Compound & Case & Functional & Remark & Result \\
\hline
hydrogen-terminated germanium (111) with one Ge-H bond per top-layer atom & etch step (*Ge)SiCl3 → *GeCl + SiCl2(g) (SiCl2 leaving), 1.25 nm² cell & r2SCAN+rVV10 & - & zero-point contribution to the reaction energy, to separated products -0.06 eV \\
Si(100)-(2×1)-H phase with all dimers doubly occupied as H–Si–Si–H & band of the antisymmetric C-H stretch of CH3 bonded to O (mixed with the symmetric C-H stretch of CH3 bonded to C; 2 modes per cell) at the reacting site after the step Si-H* + Hf(MeCp)2Me(OMe) → Si-Hf(MeCp)2(OMe)* + CH4, 1.2 nm² cell & rev-vdW-DF2 & the product may have lower forms & average bond length for the stretching mode 1.106 Å \\